Calculated properties

formula  system  theory  remark  result
a-InZnO (In:Zn = 1:5)  O atom (bonded to 3 In and 1 Zn; to 2 In and 1 Zn without the defect; 2.89 Å from the defect) at interstitial H (charge +1; as a hydroxyl; nearest metals Zn at 2.4 Å, Zn at 2.4 Å, Zn at 2.5 Å, In at 2.7 Å and Zn at 2.7 Å)  HSE06 on r²SCAN geometries  such values missed their lab check; a learned potential made the glass  ¹⁷O quadrupole coupling constant (C_Q) 2.94 MHz
a-GaZnO (Ga:Zn = 2:1)  O atom (bonded to 1 Ga and 2 Zn; 3.15 Å from the defect) at an O vacancy with one H 2.3 Å away (charge -1; as H on metal; the missing O was bonded to 2 Ga and 1 Zn; the metals nearest to the vacant site are Zn at 1.2 Å, Ga at 1.7 Å, Ga at 2.5 Å, Ga at 3.0 Å and Ga at 3.1 Å)  HSE06 on r²SCAN geometries  such values missed their lab check; a learned potential made the glass; metals trap two of the electrons  ¹⁷O quadrupole coupling constant (C_Q) 5.42 MHz
amorphous phase of In-Ga-Zn-O with 2:3:1 cation stoichiometry  O atom (bonded to 1 In and 2 Ga at 1.81 to 2.16 Å), defect-free, melt-quenched sample 4  LAK on r²SCAN geometries  such values missed their lab check; a learned potential made the glass  ¹⁷O quadrupole coupling constant (C_Q) 3.90 MHz
amorphous In-Ga oxide (In:Ga = 2:1)  O atom (bonded to 4 In at 2.13 to 2.45 Å), defect-free, quenched sample 7  r²SCAN with semicore states  such values missed their lab check; a learned potential made the glass  ¹⁷O quadrupole coupling constant (C_Q) 1.53 MHz
a-InGaO (In:Ga = 3:1)  O atom (bonded to 3 In and 1 Ga; 3.33 Å from the defect) at an O vacancy holding one H (charge -1; as H on metal; the missing O was bonded to 4 In; nearest metals In at 2.0 Å, In at 2.3 Å, In at 2.3 Å, In at 2.3 Å and In at 3.6 Å)  HSE06 on r²SCAN geometries  such values missed their lab check; a learned potential made the glass; it may ionize in a larger cell; metals trap two of the electrons, and in HSE06 such forms are almost never as stable as charge +1  ¹⁷O quadrupole coupling constant (C_Q) -1.88 MHz
amorphous phase of In-Ga-Zn-O with 4:1:1 cation stoichiometry  O atom (bonded to 4 In; 3.26 Å from the defect) at an O vacancy (charge 0; the missing O was bonded to 3 In and 1 Zn; nearest metals In at 1.9 Å, In at 2.2 Å, Zn at 2.5 Å, In at 2.6 Å and Ga at 3.2 Å)  LAK on r²SCAN geometries  such values missed their lab check; a learned potential made the glass  ¹⁷O quadrupole coupling constant (C_Q) 2.14 MHz
a-InGaO (In:Ga = 1:1)  O atom (bonded to 1 In and 2 Ga; 2.38 Å from the defect) at interstitial H (charge -1; as H on metal; nearest metals Ga at 1.8 Å, In at 1.9 Å, In at 3.0 Å, In at 3.6 Å and In at 3.7 Å)  DFT-r2SCAN  such values missed their lab check; a learned potential made the glass; usually not the lowest form at this charge; includes a lasting rearrangement of the glass  ¹⁷O quadrupole coupling constant (C_Q) 6.54 MHz; η (EFG) 0.31
a-InZnO (In:Zn = 1:3)  O atom (bonded to 1 In and 2 Zn; 3.47 Å from the defect) at an O vacancy holding one H (charge -1; as H on metal; the missing O was bonded to 1 In and 3 Zn; nearest metals Zn at 1.5 Å, Zn at 1.9 Å, In at 2.2 Å, Zn at 2.7 Å and Zn at 2.9 Å)  HSE06 on r²SCAN geometries  such values missed their lab check; a learned potential made the glass; it may ionize in a larger cell; metals trap two of the electrons, and in HSE06 such forms are almost never as stable as charge +1  ¹⁷O quadrupole coupling constant (C_Q) 4.57 MHz
amorphous phase of In-Ga-Zn-O with 1:3:6 cation stoichiometry  O atom (bonded to 1 In, 1 Ga and 1 Zn; 3.47 Å from the defect) at an O vacancy (charge +2; the missing O was bonded to 1 In and 3 Zn; nearest metals Zn at 2.2 Å, Zn at 2.2 Å, Zn at 2.3 Å, In at 2.4 Å and Zn at 3.0 Å)  HSE06 on r²SCAN geometries  such values missed their lab check; a learned potential made the glass; includes a lasting rearrangement of the glass  ¹⁷O quadrupole coupling constant (C_Q) 3.04 MHz
amorphous phase of In-Ga-Zn-O with 1:4:1 cation stoichiometry  O atom (bonded to 3 Ga; 2.94 Å from the defect) at interstitial H (charge +1; as a hydroxyl; nearest metals Ga at 2.4 Å, Ga at 2.4 Å, Zn at 2.4 Å, Ga at 2.8 Å and Zn at 3.1 Å)  HSE06 on r²SCAN geometries  such values missed their lab check; a learned potential made the glass  ¹⁷O quadrupole coupling constant (C_Q) 4.75 MHz
glassy In$_{2}$O$_{3}$  O atom (bonded to 3 In; to 4 In without the defect; 2.66 Å from the defect) at an O vacancy (charge +2; the missing O was bonded to 3 In; nearest metals In at 2.3 Å, In at 2.3 Å, In at 2.6 Å, In at 3.0 Å and In at 3.5 Å)  DFT-r2SCAN  such values missed their lab check; a learned potential made the glass; includes a lasting rearrangement of the glass  ¹⁷O quadrupole coupling constant (C_Q) 5.31 MHz; η (EFG) 0.46
amorphous Ga-Zn oxide (Ga:Zn = 1:5)  O atom (bonded to 1 Ga and 2 Zn at 1.82 to 1.90 Å), defect-free, quenched sample 6  LAK on r²SCAN geometries  such values missed their lab check; a learned potential made the glass  ¹⁷O quadrupole coupling constant (C_Q) 3.88 MHz
amorphous In-Ga-Zn oxide (In:Ga:Zn = 3:2:1)  O atom (bonded to 2 In, 1 Ga and 1 Zn; 3.15 Å from the defect) at interstitial H (charge -1; as H on metal; nearest metals In at 1.8 Å, In at 1.9 Å, Zn at 3.0 Å, In at 3.2 Å and Ga at 3.2 Å)  HSE06 on r²SCAN geometries  such values missed their lab check; a learned potential made the glass; usually not the lowest form at this charge; includes a lasting rearrangement of the glass  ¹⁷O quadrupole coupling constant (C_Q) -2.20 MHz
amorphous Ga-Zn oxide (Ga:Zn = 1:2)  O atom (bonded to 2 Ga and 1 Zn; 3.06 Å from the defect) (the higher in coupling of 2 such) at interstitial H (charge +1; as a hydroxyl; nearest metals Zn at 2.4 Å, Zn at 2.5 Å, Ga at 2.6 Å, Zn at 2.7 Å and Ga at 3.4 Å)  LAK on r²SCAN geometries  such values missed their lab check; a learned potential made the glass; includes a lasting rearrangement of the glass  ¹⁷O quadrupole coupling constant (C_Q) 5.85 MHz
a-InGaO (In:Ga = 1:2)  O atom (bonded to 1 In and 3 Ga; to 2 In and 2 Ga without the defect; 3.95 Å from the defect) at an O vacancy (charge +2; the missing O was bonded to 2 In and 1 Ga; nearest metals In at 1.6 Å, Ga at 2.6 Å, In at 2.6 Å, Ga at 3.1 Å and Ga at 3.6 Å)  LAK on r²SCAN geometries  such values missed their lab check; a learned potential made the glass; includes a lasting rearrangement of the glass; the sign means little, as η is near 1  ¹⁷O quadrupole coupling constant (C_Q) 2.37 MHz
amorphous phase of In-Ga-Zn-O with 3:1:2 cation stoichiometry  O atom (bonded to 1 In, 1 Ga and 1 Zn; 3.45 Å from the defect) at an O vacancy holding one H (charge -1; as H on metal; the missing O was bonded to 1 In and 2 Zn; nearest metals Zn at 1.8 Å, Zn at 2.0 Å, In at 2.1 Å, In at 3.3 Å and Ga at 3.4 Å)  HSE06 on r²SCAN geometries  such values missed their lab check; a learned potential made the glass; it may ionize in a larger cell; metals trap two of the electrons, and in HSE06 such forms are almost never as stable as charge +1  ¹⁷O quadrupole coupling constant (C_Q) 4.63 MHz
a-InZnO (In:Zn = 2:1)  O atom (bonded to 3 In and 1 Zn; 2.90 Å from the defect) at an O vacancy (charge 0; the missing O was bonded to 3 In; nearest metals In at 1.7 Å, In at 2.1 Å, In at 3.4 Å, In at 3.6 Å and In at 3.8 Å)  HSE06 on r²SCAN geometries  such values missed their lab check; a learned potential made the glass; it may ionize in a larger cell  ¹⁷O quadrupole coupling constant (C_Q) 3.26 MHz
amorphous phase of In-Ga-Zn-O with 10:1:1 cation stoichiometry  O atom (bonded to 2 In and 2 Zn at 1.92 to 2.24 Å), defect-free, melt-quenched sample 6  LAK on r²SCAN geometries  such values missed their lab check; a learned potential made the glass  ¹⁷O quadrupole coupling constant (C_Q) 1.56 MHz
amorphous phase of In-Ga-Zn-O with 1:3:2 cation stoichiometry  O atom (bonded to 2 In and 2 Zn at 1.94 to 2.23 Å), defect-free, melt-quenched sample 8  LAK on r²SCAN geometries  such values missed their lab check; a learned potential made the glass  ¹⁷O quadrupole coupling constant (C_Q) -1.54 MHz
amorphous phase of In-Ga-Zn-O with 2:1:2 cation stoichiometry  O atom (bonded to 2 In, 1 Ga and 1 Zn; 2.84 Å from the defect) at an O vacancy holding two H (charge 0; as two H on metals; the missing O was bonded to 3 In and 1 Zn; nearest metals In at 2.0 Å, Zn at 2.1 Å, In at 2.2 Å, In at 2.3 Å and Zn at 3.6 Å)  LAK on r²SCAN geometries  such values missed their lab check; a learned potential made the glass  ¹⁷O quadrupole coupling constant (C_Q) -3.44 MHz
a-InZnO (In:Zn = 5:1)  O atom (bonded to 3 In and 1 Zn at 2.00 to 2.23 Å), defect-free, melt-quenched sample 3  r²SCAN with semicore states  such values missed their lab check; a learned potential made the glass  ¹⁷O quadrupole coupling constant (C_Q) -3.01 MHz
amorphous In-Ga-Zn oxide (In:Ga:Zn = 2:1:1)  O atom (bonded to 1 In, 1 Ga and 1 Zn; 3.13 Å from the defect) at interstitial H (charge +1; as a hydroxyl; nearest metals Ga at 2.3 Å, In at 2.6 Å, In at 2.8 Å, Ga at 3.1 Å and In at 3.2 Å)  HSE06 on r²SCAN geometries  such values missed their lab check; a learned potential made the glass; includes a lasting rearrangement of the glass  ¹⁷O quadrupole coupling constant (C_Q) 5.18 MHz
amorphous In-Ga-Zn oxide (In:Ga:Zn = 3:1:1)  O atom (bonded to 3 In; 3.98 Å from the defect) at an O vacancy (charge 0; the missing O was bonded to 2 In and 2 Zn; nearest metals Zn at 1.5 Å, In at 1.9 Å, In at 2.3 Å, Zn at 2.3 Å and Zn at 3.5 Å)  LAK on r²SCAN geometries  such values missed their lab check; a learned potential made the glass; it may ionize in a larger cell  ¹⁷O quadrupole coupling constant (C_Q) 5.07 MHz
amorphous phase of In-Ga-Zn-O with 5:1:6 cation stoichiometry  O atom (bonded to 1 In and 3 Zn at 1.96 to 2.12 Å), defect-free, melt-quenched sample 5  LAK on r²SCAN geometries  such values missed their lab check; a learned potential made the glass  ¹⁷O quadrupole coupling constant (C_Q) 2.00 MHz
a-InZnO (In:Zn = 1:2)  O atom (bonded to 1 In and 3 Zn; 3.86 Å from the defect) at interstitial H (charge -1; as a hydroxyl; nearest metals Zn at 2.2 Å, Zn at 2.2 Å, Zn at 2.6 Å, In at 2.7 Å and In at 2.9 Å)  DFT-r2SCAN  such values missed their lab check; a learned potential made the glass; it may ionize in a larger cell; metals trap two of the electrons, and in HSE06 such forms are almost never as stable as charge +1  ¹⁷O quadrupole coupling constant (C_Q) -1.28 MHz; η (EFG) 0.41
amorphous phase of In-Ga-Zn-O with 1:1:2 cation stoichiometry  O atom (bonded to 1 Ga and 2 Zn; to 1 In, 1 Ga and 2 Zn without the defect; 2.75 Å from the defect) at an O vacancy (charge +2; the missing O was bonded to 1 In and 2 Zn; nearest metals Zn at 2.0 Å, Zn at 2.4 Å, In at 2.7 Å, Ga at 3.1 Å and Ga at 3.5 Å)  LAK on r²SCAN geometries  such values missed their lab check; a learned potential made the glass  ¹⁷O quadrupole coupling constant (C_Q) 3.07 MHz
glassy Ga$_{2}$O$_{3}$  O atom (bonded to 3 Ga; 3.92 Å from the defect) at an O vacancy holding one H (charge -1; as H on metal; the missing O was bonded to 3 Ga; nearest metals Ga at 1.4 Å, Ga at 1.5 Å, Ga at 2.6 Å, Ga at 2.8 Å and Ga at 3.4 Å)  HSE06 on r²SCAN geometries  such values missed their lab check; a learned potential made the glass; the structure isn't a minimum in HSE06; metals trap two of the electrons  ¹⁷O quadrupole coupling constant (C_Q) -4.66 MHz
a-GaZnO (Ga:Zn = 1:1)  O atom (bonded to 2 Ga and 2 Zn; 3.87 Å from the defect) at interstitial H (charge +1; as a hydroxyl; nearest metals Zn at 2.4 Å, Ga at 2.4 Å, Zn at 2.4 Å, Ga at 2.6 Å and Zn at 3.0 Å)  LAK on r²SCAN geometries  such values missed their lab check; a learned potential made the glass  ¹⁷O quadrupole coupling constant (C_Q) -2.32 MHz
a-GaZnO (Ga:Zn = 5:1)  O atom (bonded to 2 Ga; to 3 Ga without the defect; 2.06 Å from the defect) at an O vacancy (charge +2; the missing O was bonded to 4 Ga; nearest metals Ga at 2.0 Å, Ga at 2.1 Å, Ga at 2.3 Å, Ga at 2.4 Å and Ga at 3.6 Å)  LAK on r²SCAN geometries  such values missed their lab check; a learned potential made the glass  ¹⁷O quadrupole coupling constant (C_Q) -5.27 MHz
amorphous In-Ga-Zn oxide (In:Ga:Zn = 5:1:3)  O atom (bonded to 3 In and 1 Zn; 2.75 Å from the defect) (the lower in coupling of 2 such) at an O vacancy with one H 2.5 Å away (charge -1; as H on metal; the missing O was bonded to 2 In, 1 Ga and 1 Zn; the metals nearest to the vacant site are In at 1.8 Å, In at 1.9 Å, In at 2.7 Å, In at 3.3 Å and Ga at 3.6 Å)  HSE06 on r²SCAN geometries  such values missed their lab check; a learned potential made the glass; it may ionize in a larger cell; metals trap two of the electrons, and in HSE06 such forms are almost never as stable as charge +1  ¹⁷O quadrupole coupling constant (C_Q) 0.86 MHz
a-InZnO (In:Zn = 1:1)  O atom (bonded to 3 In and 1 Zn; 3.12 Å from the defect) at an O vacancy holding two H (charge +2; as one H on metal and a hydroxyl; the missing O was bonded to 3 In and 1 Zn; nearest metals Zn at 1.8 Å, In at 2.2 Å, In at 2.3 Å, In at 2.8 Å and In at 3.0 Å)  HSE06 on r²SCAN geometries  such values missed their lab check; a learned potential made the glass  ¹⁷O quadrupole coupling constant (C_Q) -3.38 MHz
a-InGaO (In:Ga = 1:5)  O atom (bonded to 3 Ga at 1.82 to 2.12 Å), defect-free, melt-quenched sample 3  LAK on r²SCAN geometries  such values missed their lab check; a learned potential made the glass; the sign means little, as η is near 1  ¹⁷O quadrupole coupling constant (C_Q) 4.89 MHz